According to GGA-PBEsol, NaHf2N3 (P-3m1) (-0.5% biaxial strain in the (0001) plane) (remark: without LO-TO splitting) has a highest-frequency Γ mode without LO–TO splitting of 640 cm⁻¹.
At the GGA-PBEsol level, MoPt (P4/mmm) (remark: without LO-TO splitting) shows a highest-frequency Γ mode without LO–TO splitting of 190 cm⁻¹.